compound	symmetry	theory	remark	result
CaMgTi2O6	I-42m	MACE-MPA-0 (machine-learned potential)	without LO-TO splitting	ω_max(Γ) 835 cm^-1
ordered Na0.25Rb0.75H	C2	rSCAN	doubtful: it includes the strain energy of another functional's geometry	energy difference ΔE with respect to the Pmmm ordered configuration -7.317 meV/atom
Y3GeN3O2	Fmm2	DFT (PBEsol)	-	harmonic mean of the directional hole effective masses 0.940 m_e
CuSn4	Ccce	CHGNet 0.3.0 (machine-learned potential)	-	mean atomic volume 24.8 A^3/atom